Simulation summary

[PET-MAD-S 1.6 (machine-learned potential)] Ag3Cu3Sn2 [Pm]: lowest optical phonon at the zone centre (negative if imaginary) = 46.49 cm⁻¹
[PBE+U] EuCu9Si4 [I4/mcm]: net magnetic moment = 0.5 μB/atom
[HSE06] Sb2Se2Te [R-3m], (0001)-plane biaxial strain: +2%: calculated smallest direct gap = 0.368 eV
[PBE] AlHfPtZr [F-43m]: volume = 18 Å³/atom
[r²SCAN] TiTa2NbC4 [P2/m]: volume = 11 Å³/atom
[rev-vdW-DF2] Se4SnW [Pmn21], at 2 GPa: longest distance from Sn to its first shell of neighbours = 2.853 Å, change in volume = -5.107 %
[PET-MAD-S 1.6 (machine-learned potential)] CdTe3Zn2 [I-4m2]: volume = 31 Å³/atom
[PBEsol] CoGa5Ti [P4/mmm], uniaxially strained by -2% along [001]: density of states within about 0.2 eV of the Fermi level = 0.436 states/eV per atom
[PBEsol] rock salt titanium(III) nitride [Fm-3m]: elastic constant C44 = 166.3 GPa, Poisson's ratio (Hill average) = 0.231, longitudinal speed of sound in a polycrystal = 10.11 km/s, transverse speed of sound in a polycrystal = 5.978 km/s, elastic Debye temperature = 937.4 K; vs experiment: C44 163 GPa (cubic), Poisson's ratio 0.19 (cubic), longitudinal speed of sound 9.4 km/s (Brillouin scattering), transverse speed of sound 5.72 km/s (Brillouin scattering), Debye temperature 636 K (rock-salt (B1))
[r²SCAN] Bi2MgPb [P4/mmm]: density of states within about 0.2 eV of the Fermi level = 0.470 states/eV per atom, mean Fermi velocity = 9.572 10⁵ m/s
[r²SCAN] CNSc [C2/m]: calculated smallest direct gap = 1.519 eV
[PBEsol] SnGe2Si5 [P3m1], at 6 GPa: density of states within about 0.2 eV of the Fermi level = 0.131 states/eV per atom
[PET-MAD-S 1.6 (machine-learned potential)] rutile tin(IV) oxide [P42/mnm], (001)-plane biaxial strain: +1.6%: energy relative to the unstrained cell = 5.877 meV/atom, mean in-plane stress, positive in tension = 4.734 GPa
[Stillinger-Weber (force field)] ordered MoS1.5Se0.5, two-dimensional crystal, uniaxial strain of -1.5% parallel to the shortest primitive vector: energy relative to the unstrained cell = 2.002 meV/atom, uniaxial stress, positive in tension = -1.486 N/m
[PBE+D3(BJ)] ordered Ta0.5Nb0.5OS [Cm], (100)-plane biaxial strain: +0.8%: density of states within about 0.2 eV of the Fermi level = 0.428 states/eV per atom, energy relative to the unstrained cell = 2.154 meV/atom, mean in-plane stress, positive in tension = 2.858 GPa
[HSE06] CdCl4Mn, two-dimensional crystal, +2% in-plane uniaxial strain perpendicular to the shortest lattice vector: largest spin moment on one atom = 4.572 μB
[rigid-ion Morse (force field)] ordered Mg0.2Zn0.8O [R3m], (0001)-plane biaxial strain: +1.5%: energy relative to the unstrained cell = 4.067 meV/atom, mean in-plane stress, positive in tension = 3.619 GPa
[PBE] CuPt-ordered GaP0.5As0.5, uniaxially strained by +3% along [0001], zero transverse strain: mean distance to the nearest neighbour = 2.443 Å, shortest distance from P to its first shell of neighbours = 2.433 Å, longest distance from P to its first shell of neighbours = 2.434 Å
[PBEsol] Ag4NaP2 [R-3m]: density of states within about 0.2 eV of the Fermi level = 0.280 states/eV per atom
[PBE+D3(BJ)] NbWSe3Te [P3m1], +1.5% biaxial strain in the (0001) plane: strain normal to the (0001) plane = -0.612 %
[PET-OMat-S (machine-learned potential)] BC3CoSc3 [Cm], uniaxially strained by -1.5% along [100]: volume = 11 Å³/atom
[r²SCAN] CsCl-type InLa: bulk modulus = 51 GPa
[PBE+D3(BJ)] rock-salt AgCl [Fm-3m], +1.6% biaxial strain in the (111) plane: lowest optical phonon at the zone centre (negative if imaginary) = 106.6 cm⁻¹
[PBE] Sn2Si3C5 [P3m1]: calculated smallest direct gap = 1.893 eV